{"formula": "FeCo2B", "sg": "Pnma", "xc": "r²SCAN", "ΔHf [eV atom⁻¹]": -0.18}
{"formula": "TaNbO4", "sg": "C2/c", "xc": "HSE", "calculated minimum direct energy gap [eV]": 1.33, "ρ_calc [g/cc]": 8.14}